Crystal  System  Theory  Remark  Piezoelectric coupling coefficient k$_{t}$^2 [%]
wurtzite AlN with 4.17% Ca and 4.17% Ge on the cation sublattice  relaxed lattice parameters and positions (zero stress), one Al$_{44}$Ca$_{2}$Ge$_{2}$N$_{48}$ SQS, no configurational averaging  DFT-r2SCAN  the same calculation in r2SCAN+rVV10 missed its lab check  6.4
wurtzite-structure AlN with 83.3% of its cation sites occupied by Ga  relaxed lattice parameters and positions (zero stress), one Ga$_{40}$Al$_{8}$N$_{48}$ SQS, no configurational averaging  DFT-PBEsol  the same calculation in r2SCAN+rVV10 missed its lab check  1.9